Calculated properties

At the RPBE ΔSCF on r2SCAN+rVV10 geometries level, a C atom (bonded to 3 H and C; one of 3 alike) of intact adsorbed tBuOH on Ir(111) (clean surface) (coverage 0.98 × 10¹⁴ cm⁻²) (remark: its lab check passed, but had no case like this) shows a C 1s core-level binding energy (CLBE, Fermi-level reference, aligned to one measured peak) of 284.33 eV.

At the transition-state theory on rev-vdW-DF2//r2SCAN+rVV10 level, the reaction O-W(NtBu)2(NMe2)* + NH3 → O-W(NtBu)(NH2)(NHtBu)(NMe2)* (addition across a double bond; following O-H* + W(NtBu)2(NMe2)2 → O-W(NtBu)2(NMe2)* + HNMe2; the grafted W is bonded to one O of the surface) on SiO<sub>2</sub>(101) (α-cristobalite, 4.9 single silanols/nm²) (in-plane supercell area of 1.63 nm²) (remark: not checked against measurements) shows a log10 of the number of barrier crossings per second per free site from the gas at 1 Torr and 100 °C of -9.5, a log10 of the number of barrier crossings per second per free site from the gas at 1 Torr and 200 °C of -7.1, a log10 of the number of barrier crossings per second per free site from the gas at 1 Torr and 300 °C of -5.5 and a log10 of the number of barrier crossings per second per free site from the gas at 1 Torr and 400 °C of -4.3.

At the harmonic transition-state theory on r2SCAN+rVV10//rev-vdW-DF2 level, the reaction SiH2Cl2* → SiHCl2* + H* on Si-terminated PtSi(011) (axes b < a < c) precovered with 4.4 PF3 per nm² (in-plane cell area 1.58 nm²) (remark: the same calculation in rev-vdW-DF2 missed its lab check on clean surfaces' barriers; the layer has a lower arrangement that the search missed; the barrier may be too high, as the path starts above the reactants' lowest state; the layer rearranges into a higher form than its reference, and a lower one may exist; the search may have missed a lower arrangement of the layer) shows a log10(k<sub>f</sub>/s⁻¹) at 200 °C of 4.0, a log10(k<sub>f</sub>/s⁻¹) at 300 °C of 5.3, a log10(k<sub>f</sub>/s⁻¹) at 400 °C of 6.3 and a common logarithm of the reaction probability per surface collision from the gas phase at 300 °C, layer blocking not included of -8.2.

At the binary-encounter-Bethe (BEB) theory on Hartree-Fock orbitals with an ωB97M-V threshold level, gaseous GeMe3(OAc) (name: (acetato)trimethylgermane) (remark: this method missed its lab check) shows a maximum total electron-impact ionization cross section of 18.6 Å².

According to G0W0@ωB97X-D3(BJ)//ωB97X-D3(BJ), gaseous PtHMe(cod) (name: (1,5-cyclooctadiene)hydrido(methyl)platinum) (remark: not checked against measurements) has a BE of occupied level 7 (levels counted from the highest, degeneracies grouped) of 11.9 eV, a BE of occupied level 8 (levels counted from the highest, degeneracies grouped) of 12.8 eV, a BE of occupied level 9 (levels counted from the highest, degeneracies grouped) of 13.0 eV, a BE of occupied level 10 (levels counted from the highest, degeneracies grouped) of 13.4 eV, a BE of occupied level 11 (levels counted from the highest, degeneracies grouped) of 14.5 eV and a BE of occupied level 12 (levels counted from the highest, degeneracies grouped) of 14.8 eV.

At the r2SCAN+rVV10 level, vacancy-compensated Sc-doped Pca2₁ HfO<sub>2</sub>, Sc on 12.5% of cation sites and vacancies on 3.12% of O sites (uniform switching with polar-spacer interchange, (001) film, ε<sub>biax</sub> = -2%, one quasirandom Hf<sub>28</sub>Sc<sub>4</sub>O<sub>62</sub> cell) (remark: not checked against measurements) shows an energy barrier to polarisation reversal, ΔE<sub>b</sub> of 67.2 meV per formula unit, a ΔE(reversed − initial), same dopant site occupancy of 36.8 meV per formula unit and a P<sub>s</sub> = ΔP/2 along the c axis of 49.0 μC/cm2.

According to r2SCAN on HSE06 geometries, Ag<sub>Ti</sub> in rutile (TiO<sub>2</sub>) (charge 0, spin 1/2, about D2h symmetry, nucleus: O with 2 Ti at 1.89 to 1.90 Å and 1 Ag at 2.09 Å, 2.09 Å from the atom with the most spin, mean of 2 alike) (remark: this charge is never the stable one) has a C<sub>Q</sub>(¹⁷O) of -4.75 MHz and a Voronoi spin population of the atom of 0.165 electrons.

At the DFT-HSE06 level, N<sub>O</sub>-C<sub>O</sub> in orthorhombic HfO<sub>2</sub> (space group Pca2<sub>1</sub>, No. 29) (charge 0, spin 1/2, on the O site with 4 Hf at a mean 2.18 Å and the O site with 4 Hf at a mean 2.18 Å, about C1 symmetry, nucleus: Hf with 6 O at 2.03 to 2.38 Å and 1 C at 2.57 Å, 2.57 Å from the atom with the most spin) (remark: the electron may be partly the host's own; the isotropic part lacks core polarization) shows a ¹⁷⁷Hf Fermi contact hyperfine interaction of 36.1 MHz and a ¹⁷⁷Hf dipolar HFC A<sub>dip</sub> (A∥ = A<sub>iso</sub> + 2A_dip) of 6.52 MHz.

At the DFT-r2SCAN level, a Zn atom (bonded to 4 O; 3.46 Å from the defect) at an O vacancy holding two H (charge 0; as two H on metals; the missing O was bonded to 1 In, 1 Ga and 2 Zn; nearest metals Ga at 1.8 Å, Zn at 2.1 Å, In at 2.4 Å, Zn at 2.6 Å and Ga at 3.3 Å) in amorphous InGaZnO_x (In/Ga/Zn molar ratio 1/1/4) (remark: not checked against measurements; a learned potential made the glass; with the core hole its sign may differ) shows a Zn 1s BE shift (initial state only) vs. mean Zn BE of the defect-free film of -0.16 eV and a Zn 1s binding energy shift without final-state effects, relative to the same atom in the absence of the defect of -0.02 eV.

According to DFT-r2SCAN, Al replacing Zn near the interface of an amorphous Al<sub>2</sub>O<sub>3</sub> layer on amorphous InGaZn<sub>4</sub>O<sub>7</sub> (1.5 Å into the amorphous InGaZn4O7 from interface 2, at a site bonded to 4 O, Fermi level at the VBM of amorphous InGaZn4O7, against fcc Al and hcp Zn) (remark: one site in one model; not checked against measurements) has a ΔE<sub>f</sub>, charge state +1 of -4.43 eV.

At the DFT-PBEsol level, the (331) face of cubic Co (space group Fm-3m, No. 225) (vicinal to (111), no surface reconstruction) (remark: not checked against measurements) shows a γ<sub>surf</sub> of 2.85 J/m2. Experiment gives Co (Fm-3m) a mean surface energy of 1.95 J/m² (solid-vapour, near melting point).

According to LAK on r2SCAN geometries, a Zn atom (bonded to 4 O; to 5 O without the defect; 2.73 Å from the defect) at an O vacancy (charge +2; the missing O was bonded to 3 In and 1 Zn; nearest metals In at 2.3 Å, In at 2.3 Å, In at 2.6 Å, Zn at 2.7 Å and In at 3.3 Å) in amorphous indium zinc oxide with an atomic In:Zn ratio of 2:1 (remark: such values missed their lab check; a learned potential made the glass; includes a lasting rearrangement of the glass) has a ⁶⁷Zn quadrupole coupling constant (C_Q) of 30.8 MHz.

At the DFT-r2SCAN level, a Ge dangling bond (backed by two Si and one Ge) with added F near the interface of SiO2 on relaxed Si0.5Ge0.5(001) (0.5 Å into the Si0.5Ge0.5 from interface 2) (remark: one site in one model; one charge is only metastable; a lower structure may be missing; the same calculation in HSE06 missed its lab check) shows a thermodynamic charge transition level ε(+2/0) referenced to the Si<sub>0.5</sub>Ge<sub>0.5</sub> valence band maximum of -1.41 eV.

At the ωB97M(2) with measured sublimation enthalpies and rev-vdW-DF2's formation energy of the solid level, the reaction Ni(iPr-amd)2(g) + 5 Al(CH3CH(CH2)CH3)3(g) → NiAl3(s) + 2 Al(CH3CH(CH2)CH3)2(iPr-amd)(g) + 11 CH3C(CH2)CH3(g) + 11/2 H2(g) (iPr-amd: N,N'-diisopropylacetamidinate) (remark: the same calculation in ωB97M-V missed its lab check) shows a ΔH<sub>rxn</sub>(298 K) of 1.55 eV.

At the HSE06 ΔSCF level, a C atom (bonded to 1 H at 1.11 Å and 3 Si at 1.88 to 1.91 Å; bonded to the added H; 0.6 Å into the 4H-SiC from the interface at the Si face (0001) of 4H-SiC) at Al on Si's site with added H (charge 0; 1.5 Å into the 4H-SiC from the interface at the Si face (0001) of 4H-SiC) in a stack of nitrided SiO<sub>2</sub> layer on the basal faces of 4H-SiC (remark: atoms' shifts narrowly missed their lab check; one small model of the interface) shows a C 1s core-level shift relative to the same atom in the defect-free structure of 0.26 eV.

According to HISS, P on Si's site next to a vacancy of N in beta-Si3N4 (space group P63/m) (on the N site with 3 Si neighbours at a mean 1.74 Å, net spin 1 μB at charge +1 and 0 μB at charge 0) (remark: one charge is never the lowest (negative U); such barriers missed their lab check, and real ones can be far lower) has a ΔE<sub>b</sub> for hole capture, q = 0 (classical, from potential energy curves along the configuration coordinate) of 0.40 eV and a Marcus barrier for valence-band hole capture by the 0 charge state of 0.22 eV.

According to DFT-HSE06, N_Si near the SiO<sub>2</sub>/Si(001) interface (8.9 Å on the Si side of interface 1, site bonded to 4 Si atoms) (remark: one site in one model; this method missed its lab check) has a (+1/0) charge transition level above the Si VBM of 0.44 eV, a distance of the (+1/0) trap level below E<sub>C</sub> of Si of 0.69 eV, a defect level (+1/0) above E<sub>V</sub> of a-SiO<sub>2</sub> of 4.06 eV, an E<sub>C</sub> − E<sub>t</sub> (+1/0, a-SiO<sub>2</sub>) of 3.41 eV, a (0/-1) charge transition level above the Si VBM of 0.92 eV and a distance of the (0/-1) trap level below E<sub>C</sub> of Si of 0.21 eV.

At the r2SCAN with semicore states level, an In atom (bonded to 6 O at 2.05 to 2.49 Å) in amorphous indium gallium oxide with an atomic In:Ga ratio of 1:1 (quenched, defect-free, sample ID 5) (remark: such values missed their lab check, which had only other elements; a learned potential made the glass; the sign means little, as η is near 1) shows a ¹¹⁵In NMR quadrupolar coupling parameter C_Q of 150 MHz.

At the DFT-HSE06 level, H<sub>i</sub>-V<sub>Ge</sub> in diamond-cubic Ge (at the measured lattice, charge -2, spin 1/2, about Cs symmetry, nucleus: Ge with 4 Ge at 2.45 to 2.46 Å, 4.27 Å from the atom with the most spin, mean of 2 alike) (remark: probably depends on the cell's size; sensitive to the k-mesh; the isotropic part lacks core polarization) shows a germanium-73 hyperfine tensor eigenvalue closest to zero of -2.86 MHz, a ⁷³Ge A-tensor principal component (second largest in magnitude) of -2.96 MHz and a ⁷³Ge A-tensor eigenvalue of largest magnitude of -6.55 MHz.

According to HSE06 on r2SCAN geometries, an In atom (bonded to 4 O; to 6 O without the defect; 3.44 Å from the defect) at an O vacancy (charge +2; the missing O was bonded to 1 In and 2 Ga; nearest metals Ga at 2.1 Å, Ga at 2.3 Å, In at 3.2 Å, In at 3.4 Å and Ga at 3.5 Å) in amorphous In-Ga-Zn oxide (In:Ga:Zn = 1:2:1) (remark: such values missed their lab check, which had only other elements; a learned potential made the glass; the structure isn't a minimum in HSE06; includes a lasting rearrangement of the glass) has a ¹¹⁵In NMR quadrupolar coupling parameter C_Q of -252 MHz.

According to harmonic transition-state theory on optB88-vdW//rev-vdW-DF2, the reaction RhO(MeCp)* → Rh(MeCp)* + O* on Rh(211) (remark: the same calculation in rev-vdW-DF2 missed its lab check on barriers; an adsorbate's ring lies on the surface, and has nearly left its metal) has a log10(k<sub>rev</sub>/s⁻¹) at 300 °C, per site at unit coverages of 7.9.

According to DFT-r2SCAN, In migration by the interstitial mechanism in CoSi2 (space group Fm-3m) (remark: not checked against measurements) has an E<sub>m</sub> (3D) of 2.55 eV, a solution energy at the highest saddle point, relative to bulk In of 5.93 eV, a relative energy of the true interstitial configuration, referenced to the most stable configuration with the atom on a host site of 1.44 eV and an E<sub>m</sub> for the direct interstitial mechanism, solute never residing on a host site of 3.14 eV.

At the DFT-HSE06 level, Mn<sub>Ga</sub>-F<sub>N</sub> in hexagonal GaN (energetically preferred configuration in each charge state) (remark: not checked against measurements) shows a lowest of the three principal elastic dipole components, charge +1, Fermi level pinned to the VBM (positive = lattice dilation) of 8.7 eV, a middle eigenvalue of the elastic dipole tensor, charge state +1, E<sub>F</sub> at the valence band maximum (positive for lattice expansion) of 11.5 eV and a maximum principal elastic dipole, charge +1, E<sub>F</sub> − E<sub>VBM</sub> = 0 (positive for expansion) of 12.2 eV.

According to HSE06 on r2SCAN geometries, an O atom (bonded to 1 In and 3 Zn; 3.39 Å from the defect) at an O vacancy holding one H (charge +1; as H on metal; the missing O was bonded to 1 Ga and 3 Zn; nearest metals Ga at 1.7 Å, Zn at 2.0 Å, Zn at 2.1 Å, Zn at 2.6 Å and Zn at 3.4 Å) in amorphous InGaZnO_x (In/Ga/Zn molar ratio 1/3/6) (remark: such values missed their lab check; a learned potential made the glass) has a ¹⁷O C_Q of 1.01 MHz.

According to DFT-HSE06, defect complex of N_O and H near the interface of amorphous Al<sub>2</sub>O<sub>3</sub> on amorphous In<sub>3</sub>GaZn<sub>2</sub>O<sub>8</sub> (distance from interface 1 into the amorphous In<sub>3</sub>GaZn<sub>2</sub>O<sub>8</sub>: 0.1 Å) (remark: one site in one model; shallow levels aren't counted; the passivant doesn't stay bonded at the defect; includes a wider rearrangement of the stack; a more oxidized form may be more stable; its depth differs with its charge) has a lowest-formation-energy charge state with the Fermi level at the valence band edge of amorphous In<sub>3</sub>GaZn<sub>2</sub>O<sub>8</sub> of 6 e and an equilibrium defect charge in the n-type limit, E<sub>F</sub> = E<sub>C</sub> of amorphous In<sub>3</sub>GaZn<sub>2</sub>O<sub>8</sub> of 0.00 e.

At the HSE06-D3(BJ) on r2SCAN+rVV10 geometries level, a bilayer of GaSe-type GaInS2 (S-Ga-In-S from the bottom) on SnSe2 in AbC CaaC stacking (sites lettered from the bottom, anions in capitals, strained to a common lattice) (remark: not checked against measurements; sensitive to the layer spacing, which this method didn't relax) shows an energy relative to AbC AbbA stacking of 115.16 meV per unit cell.

According to rev-vdW-DF2, CH3OH adsorbed on Ru(0001) precovered with 5.9 Cl per nm² (1.02 nm² cell) has a d<sub>min</sub>(O–Ru), adsorbate O to surface Ru of 2.21 angstrom, a maximum C-H bond length within the adsorbate of 1.10 angstrom, a C–O bond length in the adsorbate of 1.45 angstrom and an O–H bond length in the adsorbate of 0.98 angstrom.

According to rev-vdW-DF2 with HSE06 band edges, Sc<sub>Al</sub> in normal spinel Al<sub>2</sub>MgO<sub>4</sub> (using elemental reference phases for the atomic chemical potentials) (remark: not checked against measurements) has an E<sub>form</sub> (E<sub>F</sub> at midgap) of -0.47 eV and a thermodynamically stable charge state at E<sub>F</sub> = E<sub>VBM</sub> + E<sub>g</sub>/2 of 0.00 e.

At the ωB97M-V//ωB97X-D3(BJ) level, gaseous YCl3(thf) (name: trichloro(tetrahydrofuran)yttrium) shows an energy change of the cation on relaxation from the neutral geometry of -1.04 eV.

At the DFT-r2SCAN level, a Ga atom (bonded to 6 O; 3.50 Å from the defect) at an O vacancy holding one H (charge +1; as H on metal; the missing O was bonded to 2 In and 2 Ga; nearest metals Ga at 1.8 Å, Ga at 2.6 Å, In at 2.7 Å, Ga at 3.5 Å and Ga at 3.5 Å) in amorphous indium gallium oxide with an atomic In:Ga ratio of 2:1 (remark: not checked against measurements; a learned potential made the glass; includes a lasting rearrangement of the glass; without the cell's charged background, about 0.2 eV higher per unit of positive charge; with the core hole its sign may differ) shows a Ga 1s BE shift (initial state only) vs. mean Ga BE of the defect-free film of -0.14 eV and a Ga 1s binding energy shift without final-state effects, relative to the same atom in the absence of the defect of 0.16 eV.

At the DFT-r2SCAN level, the 16 O atoms (those within 4 Å of the defect) at an O vacancy holding two H (charge 0; as two H on metals; the missing O was bonded to 2 In, 1 Ga and 1 Zn; nearest metals In at 2.0 Å, Ga at 2.3 Å, Zn at 2.6 Å, In at 2.6 Å and Zn at 3.5 Å) in amorphous InGaZnO4 of low density (4.75 g/cm³) (remark: not checked against measurements; a learned potential made the glass; includes a lasting rearrangement of the glass) shows a mean O 1s ΔBE (initial state, same atoms, defective minus defect-free) of 0.10 eV.

According to DFT-HSE06, Re on Mg's site in MgO (space group Fm-3m) (net spin 1 μB at charge +4 and 2 μB at charge +3) (remark: an unsure charge correction; such energies were too low in their lab check) has a vertical transition energy for radiative electron capture, initial charge state +4 of 5.08 eV and a vertical photoionization energy for hole emission from charge state +4 of 1.46 eV.